Computed values

When orthorhombic KSrNbMoO6 (Fddd) is calculated with DFT-r2SCAN, the maximum local moment m_max is 0.70 μ_B, the saturation magnetization is 0.00 T, the absolute value of the spin polarization at EF is 0.00 % and the ferromagnetic stabilization energy relative to the lowest competing magnetic order is -38 meV per magnetic atom.
We ran DFT-PBEsol on trigonal Nb33B6N14 (P321) and found that its incompressibility is 269 GPa.
We ran r2SCAN+rVV10 on trigonal AgZn2InSe4 (P3m1) and found that its computed smallest direct band-gap energy Eg,dir is 0.99 eV.
When OsSbTe (P21/c) is calculated with r2SCAN+rVV10, the incompressibility is 137 GPa.
When hexagonal TaCr2C2P (P6_3/mmc) is calculated with DFT-r2SCAN, the formation energy with respect to competing phases is 37 meV/atom.
When rhombohedral Ba3IrO6 (R-3) is calculated with DFT-r2SCAN, the ferromagnetic stabilization energy relative to the lowest competing magnetic order is -36 meV per magnetic atom.
When rhombohedral SrCrSnAs2 (R-3m) is calculated with r2SCAN+rVV10 (remark: the magnetic order is undecided), the total magnetic moment per atom is 0.80 μB per atom.
When monoclinic Cs6GaSb3 (P2_1/m) is calculated with an optimally tuned hybrid (PBE-based, with a spin-orbit correction), the computed band gap indirectness (E_dir − Eg) from the optimally tuned hybrid is 0.13 eV.
When L10 PtHg is calculated with DFT-r2SCAN, the computed band-gap energy is 0.00 eV.
When rhombohedral CsLiMgH4 (R3m) is calculated with DFT-r2SCAN, the computed band-gap energy is 3.58 eV.
When cubic HoIr3B (Pm-3m) is calculated with DFT-r2SCAN, the shear modulus of elasticity is 118 GPa and the E-modulus is 304 GPa.
We ran r2SCAN+rVV10 on tetragonal LaBiRuO5 (P4/nmm) and found that its E_form is -1.83 eV/atom.